First-principles data

MN12-SX gives rock salt InP (remark: doubtful: the k-mesh, or the interpolation on it, may be too coarse) an electronic density of states near the Fermi level (within about 0.4 eV) of 0.453 states/eV per atom.
vdW-DF3-opt2 predicts that the neutral As self-interstitial in trigonal ZrPdAs (P31m) (27 atoms/cell) has an electronic density of states near the Fermi level (within about 0.4 eV) of 0.485 states/eV per atom.
optB88-vdW gives PtCuAl6 (Pmmm) an electronic density of states near the Fermi level (within about 0.4 eV) of 0.354 states/eV per atom.
rev-vdW-DF2 predicts that Nb-site Ta (site 3 of 3) in tetragonal Nb₇Au (P4/mmm) (1/28 substitution) has an electronic density of states near the Fermi level (within about 0.4 eV) of 0.897 states/eV per atom.
PBEsol predicts that orthorhombic PtPd₈Sn₂ (Immm) has an electronic density of states near the Fermi level (within about 0.4 eV) of 0.627 states/eV per atom, a Hill-averaged shear modulus G_H of 43.36 GPa, a Young's modulus (Voigt–Reuss–Hill average) of 119.9 GPa, a ν_H of 0.383, a longitudinal sound velocity v_l (polycrystalline) of 4.348 km/s and a transverse elastic wave velocity in the polycrystal of 1.895 km/s.
vdW-DF2 predicts that Si-site Li in Heusler MnFe₂Si (1/8 substitution) has an electronic density of states near the Fermi level (within about 0.4 eV) of 0.810 states/eV per atom, a spin polarisation of the electronic states near the Fermi level of 81.65 %, a net spin magnetisation per cell of 21 Bohr magnetons and a maximum local spin moment of 2.232 Bohr magnetons.
PBEsol gives a neutral Ga vacancy (next to 2 As and 2 N) in monoclinic Ga₂NAs (Cm) (32 atoms/cell) an electronic density of states near the Fermi level (within about 0.4 eV) of 0.214 states/eV per atom.
HSEsol gives Al substituting for Ge (next to 1 Ge, 2 Ir and 1 Rh) in Ca2IrRhGe4 (Amm2) (1 in 16) an electronic density of states near the Fermi level (within about 0.4 eV) of 0.325 states/eV per atom.
r2SCAN+SOC gives the neutral Hf self-interstitial in trigonal Hf₃AlCN (P-3m1) (48 atoms/cell) an electronic density of states near the Fermi level (within about 0.4 eV) of 0.329 states/eV per atom.
r2SCAN predicts that Ru-site Na in rutile RuO₂ (1/8 substitution) has an electronic density of states near the Fermi level (within about 0.4 eV) of 0.533 states/eV per atom.
HSE06 predicts that Te-site Bi (site 3 of 4) in monoclinic TaMo₃S₄Te₄ (Pm) (1/8 substitution) has an electronic density of states near the Fermi level (within about 0.4 eV) of 0.192 states/eV per atom.
r2SCAN predicts that monoclinic Pd₄AgO₈ (C2/m) has an electronic density of states near the Fermi level (within about 0.4 eV) of 0.526 states/eV per atom.